Simulation summary

1. monoclinic InAuPd3 in C2/c: r2SCAN density 12.86 g/cm3, average nearest-neighbor distance ⟨dNN⟩ 2.792 Å, lattice constant a 4.808 Å, b-axis length 14.54 Å, c-axis length 4.815 Å, conventional unit cell angle β 104.5 °
2. MoAs2 in P63/mmc: r2SCAN density 7.115 g/cm3, average nearest-neighbor distance ⟨dNN⟩ 2.448 Å, lattice constant a 3.492 Å, c-axis length 10.86 Å, Mo–neighbour distance averaged over the 6 closest atoms 2.518 Å
3. FeNiGe2 in P6/mmm, 1 + 1 superlattice: PBEsol density 7.796 g/cm3, average nearest-neighbor distance ⟨dNN⟩ 2.438 Å, lattice constant a 4.926 Å, c-axis length 7.901 Å, Fe–neighbour distance averaged over the 10 closest atoms 2.452 Å, Ni–neighbour distance averaged over the 10 closest atoms 2.451 Å
4. rhombohedral PdPtZr3Hf3 in R3, 1 + 1 superlattice: r2SCAN density 11.55 g/cm3, average nearest-neighbor distance ⟨dNN⟩ 2.769 Å, lattice constant a 7.676 Å, c-axis length 9.390 Å, Zr–neighbour distance averaged over the 14 closest atoms 3.155 Å, Hf–neighbour distance averaged over the 14 closest atoms 3.150 Å
5. orthorhombic PtNiYB2C in Cmmm, 2 + 2 superlattice: r2SCAN density 8.815 g/cm3, average nearest-neighbor distance ⟨dNN⟩ 1.888 Å, lattice constant a 5.207 Å, b-axis length 10.62 Å, c-axis length 10.25 Å, Pt–neighbour distance averaged over the 4 closest atoms 2.227 Å
6. cubic RuFeSrBaO6 in F-43m, 1 + 1 superlattice: HSE06 (remark: not the ground state) density 6.381 g/cm3, average nearest-neighbor distance ⟨dNN⟩ 2.124 Å, lattice constant a 7.923 Å, Sr–neighbour distance averaged over the 12 closest atoms 2.802 Å, Ba–neighbour distance averaged over the 12 closest atoms 2.802 Å
7. tetragonal SnPdCu in I4/mmm: r2SCAN density 9.616 g/cm3, average nearest-neighbor distance ⟨dNN⟩ 2.654 Å, lattice constant a 3.850 Å, c-axis length 13.45 Å, Pd–neighbour distance averaged over the 9 closest atoms 2.692 Å
8. monoclinic PbSi5 in P21/m: r2SCAN density 4.223 g/cm3, average nearest-neighbor distance ⟨dNN⟩ 2.395 Å, lattice constant a 6.970 Å, b-axis length 3.997 Å, c-axis length 9.813 Å, conventional unit cell angle β 90.40 °
9. orthorhombic Ru2Mn2ScLuSi2Ge2 in C222, 1 + 1 superlattice: r2SCAN density 7.559 g/cm3, average nearest-neighbor distance ⟨dNN⟩ 2.521 Å, lattice constant a 5.553 Å, b-axis length 10.40 Å, c-axis length 5.576 Å, Si–neighbour distance averaged over the 5 closest atoms 2.388 Å
10. monoclinic Zn4Au4LuYMg2 in P2/c, 2 + 2 superlattice: r2SCAN density 10.12 g/cm3, average nearest-neighbor distance ⟨dNN⟩ 2.711 Å, lattice constant a 6.493 Å, b-axis length 8.936 Å, c-axis length 7.700 Å, conventional unit cell angle β 90.04 °
11. LaCdSi in I41md: r2SCAN density 6.128 g/cm3, average nearest-neighbor distance ⟨dNN⟩ 2.834 Å, lattice constant a 4.422 Å, c-axis length 15.49 Å, Cd–neighbour distance averaged over the 3 closest atoms 2.567 Å
12. monoclinic AlTaSi in P21/m, 4 + 4 superlattice: r2SCAN density 8.497 g/cm3, average nearest-neighbor distance ⟨dNN⟩ 2.592 Å, lattice constant a 8.675 Å, b-axis length 3.641 Å, c-axis length 11.68 Å, conventional unit cell angle β 90.32 °